{"compound": "PtSe2", "space_group": "R-3m", "system": "sheet, 2 layers", "method": "rVV10", "cleavage energy [J/m2]": 0.53}
{"compound": "SiAsS", "space_group": "#2", "system": "atomically thin sheet, thickness of 4 layers", "method": "r²SCAN+D3(BJ)", "cleavage energy [J/m2]": 0.29}